DFT results

Crystal; Space group; Case; Theory; Remark; Result
YbHg₂; P6/mmm; -; PBEsol; doubtful: the average over energy may be far from the value at the Fermi level itself, and can even change the other way; N(E) within ~0.4 eV of E_F 3.961 states/eV per atom
LaRuRhSiP; C2; -; r²SCAN; -; volume per atom 17.3 Å3/atom
LaPdCd; P31m; Cd_{La}× center, 27-atom supercell, elemental reference states; optPBE-vdW; doubtful: it includes the strain energy of another functional's geometry; defect formation energy 1.42 eV
HfZr4SSe9; Cm; -; r²SCAN+D3(BJ); -; volume per atom 25.2 Å3/atom
AuSn₂Sb; R3̄m; -; PBEsol; -; "a-axis length 4.192 Å; lattice parameter c 19.79 Å; calculated density 9.197 g/cm3; nearest-neighbor distance averaged over all atoms 2.879 Å; minimum interatomic distance 2.825 Å"
La₂CoPtGe₄; Amm2; (010) surface plane, slab thickness = 10.7 Å; HISS; doubtful: it includes the strain energy of another functional's geometry; surface energy σ 1.41 J m⁻²
BaPdGe; P2₁3; -; PET-OMat-S (machine-learned potential); -; "arithmetic mean of the Voigt and Reuss shear moduli 17.15 GPa; Young's modulus (Voigt–Reuss–Hill average) 46.58 GPa; single-crystal elastic constant C11 70.39 GPa; single-crystal elastic constant C12 46.69 GPa; single-crystal elastic constant C44 21.97 GPa; ν_H 0.358"
Hg₈Zn₄Se₆TeS₅; Cm; -; PBEsol; -; formation enthalpy -0.31 eV atom⁻¹
Sb₄SeTe₅; Imm2; -; r²SCAN; -; N(E) within ~0.2 eV of E_F 0.639 states/eV per atom
NbWCN; Cm; v_{N}× center (next to 1 Nb and 5 W), 24-atom supercell, elemental reference states; HSE06; doubtful: it includes the strain energy of another functional's geometry; defect formation energy 4.12 eV
MnRu₂Al₅; I4/mmm; -; PET-OMat-S (machine-learned potential); -; formation enthalpy -0.52 eV atom⁻¹
In₃GaTe₄; R3̄m; (112̄0) surface plane, slab thickness = 8.6 Å; HSE06; -; theoretical E_gap 0.00 eV